First-principles data

compound & case & method & remark & 0 K thermochemical limit for the reaction [eV] \\
\hline
the gas-phase dissociative ionization e⁻ + C2H3F → CHF + CH2⁺ + 2 e⁻ & parent molecule: fluoroethylene & PBE0-D3(BJ)//ωB97X-D3(BJ) & - & 17.51 \\
gas-phase dissociative ionization e⁻ + InMe2Et → InMeEt⁺ + CH3 + 2 e⁻ & - & PBE0-D3(BJ)//ωB97X-D3(BJ) & not checked against measurements & 8.30 \\
gas-phase dissociative ionization e⁻ + Ir(C5Me5)(cod) → Ir(C5Me5) + cod⁺ + 2 e⁻ & cod: 1,5-cyclooctadiene & PBE0-D3(BJ)//ωB97X-D3(BJ) & not checked against measurements; a ground state's spin is unsure & 13.62 \\
gas-phase dissociative electron attachment e⁻ + SnMe3(NHMe) → SnMe3⁻ + NHMe & - & B2GP-PLYP-D3(BJ)//ωB97X-D3(BJ) & not checked against measurements & 1.41 \\
reaction Bi(SiH₃)₂(g) + e⁻ → Bi(SiH₃)(g) + SiH₃⁺(g) + 2e⁻ & - & CCSD(T)//ωB97X-D3(BJ) & not checked against measurements & 9.97 \\
gas-phase dissociative ionization e⁻ + Mo(iPrCp)H → Mo(iPrCp)⁺ (rearranged) + H + 2 e⁻ & - & PBE0-D3(BJ)//ωB97X-D3(BJ) & not checked against measurements; a ground state's spin is unsure & 8.54 \\
gas-phase electron-impact dissociative ionization HfHF₃ + e⁻ → F⁺ + HfHF₂ + 2e⁻ & - & PBE0-D3(BJ)//ωB97X-D3(BJ) & not checked against measurements & 24.40 \\
gas-phase electron-impact dissociative ionization NI₂ + e⁻ → I⁺ + NI + 2e⁻ & - & r2SCAN-D4//ωB97X-D3(BJ) & not checked against measurements & 11.66 \\
gas-phase dissociative ionization e⁻ + MoCp2H → MoCpH + Cp⁺ + 2 e⁻ & - & r2SCAN-D4//ωB97X-D3(BJ) & not checked against measurements; a ground state's spin is unsure & 13.01 \\
dipolar dissociation (DD) channel e⁻ + CF₂I → I⁻ + [CF₂]⁺ + e⁻ (gas phase) & - & CCSD(T)//ωB97X-D3(BJ) & not checked against measurements & 9.14 \\
the gas-phase dissociative ionization e⁻ + Mo(CO)(PMe3) → Mo(CO) + PMe3⁺ + 2 e⁻ & - & r2SCAN-D4//ωB97X-D3(BJ) & not checked against measurements & 9.19 \\
gas-phase dissociative ionization e⁻ + Zn(OH)(iPr-amd) → Zn(iPr-amd)⁺ + OH + 2 e⁻ & iPr-amd: N,N'-diisopropylacetamidinato & PBE0-D3(BJ)//ωB97X-D3(BJ) & not checked against measurements & 10.50 \\
gas-phase ion-pair formation e⁻ + TiCpBr → TiBr⁺ + Cp⁻ + e⁻ & - & CCSD(T)//ωB97X-D3(BJ) & not checked against measurements & 10.09 \\
gas-phase dissociative ionization e⁻ + SnMeF → SnMe + F⁺ + 2 e⁻ & - & B2GP-PLYP-D3(BJ)//ωB97X-D3(BJ) & not checked against measurements & 22.43 \\
gas-phase electron-impact dissociative ionization TeOF₄ + e⁻ → O⁺ + TeF₄ + 2e⁻ & - & r2SCAN-D4//ωB97X-D3(BJ) & not checked against measurements & 15.59 \\
electron-impact cracking of SiFBrI₂ gas to SiFBrI⁺ + I + 2e⁻ & - & ωB97M-V//ωB97X-D3(BJ) & not checked against measurements & 10.69 \\